Task: estimate the DFT (r2SCAN) result for Ti substituting for Al at the RuAl(110)/N-terminated TiN(111) coincidence interface (minimum-energy site, areal solute density 1/1.64 nm⁻², commensurate 13:21 surface cells, θ = 11.3°, ε(TiN) = 1.7%, -1.2%) (remark: an idealized interface, with no sites tried inside the TiN).
Answer: minimum Ti-N distance from the solute 2.07 Å, minimum Ti-Ru distance from the solute 2.55 Å, q$_{Bader}$ of the Ti solute 1.64 e and V$_{Vor}$(Ti solute) 11.9 Å³